First-principles data

Calculations on cation-ordered wurtzite Zn<sub>3</sub>WN<sub>4</sub> with PET-OMat-S (machine-learned potential) yield an atomic volume of 12.6 Å^3/atom. Calculations on an atomically thin sheet of As3 Bi2 I3 Sc2 in C2/m (1 ML) with PBE+D3(BJ) yield a cleaving energy of 0.44 J m-2. With SevenNet-0 (machine-learned potential), we obtain for the (100) surface plane of O6 Sr2 Ti1 Zr1 in I4/m (thickness t = 11.2 Å) an E<sub>surf</sub> of 0.91 J m-2. With DFT (PBE), we obtain for the (001) surface of orthorhombic PtSi in Pnma (6.0 Å film) an electron work function of 4.72 eV. Experimentally, PtSi (Pnma) has a work function of 5.4 eV (300 K). With DFT-LDA, we obtain for the (101) surface plane of Al5 Cu4 Fe1 in P4/mmm (thickness t = 11.5 Å) (remark: doubtful) a density of states N(E) averaged over approximately E<sub>F</sub> ± 0.2 eV of 0.397 states/eV per atom. Calculations on the (100) surface plane of ordered ZrSi<sub>1.5</sub>Ge<sub>0.5</sub> in C2 (thickness t = 4.5 Å) with DFT (PBE) yield an electron work function of 3.91 eV. Calculations on Al2 Ga1 In3 N6 in Cm with PET-MAD-S 1.6 (machine-learned potential) yield a polycrystalline longitudinal sound velocity of 6.928 km s⁻¹, a shear sound speed (polycrystalline) of 3.801 km s⁻¹ and a Debye temperature (elastic) of 537.7 K. Calculations on the (100) surface plane of baddeleyite titanium dioxide (thickness t = 9.4 Å) with HSEsol yield an IP of 8.70 eV. In experiments on TiO2 (anatase, I41/amd), the ionisation energy is 7.3 eV (valence band maximum relative to vacuum). Calculations on In1 Na5 S2 Se2 in P2<sub>1</sub> with DFT (PBEsol) yield an E<sub>form</sub> of -0.99 eV per atom. With r2SCAN meta-GGA, we obtain for Sb substituting for Te in Cd3Se2Te in P3m1 (1 in 4) (remark: doubtful: the moment doesn't fit the electron count, so bands are partly filled on this k-mesh) a net spin magnetization integrated over the cell of 0.779 μ_B and a highest spin magnetic moment among all atomic sites of 0.190 μ_B. Calculations on Nb1 P2 V1 in Imm2 with DFT (PBE) yield a Debye temperature (elastic) of 583.3 K. Calculations on the (111) surface of α-Sn in Fd-3m (15.1 Å film, hydrogen-capped) with DFT (PBEsol) yield a slab thickness between the outermost non-H nuclei of 12.13 Å and a shortest distance between non-H atoms of 2.815 Å.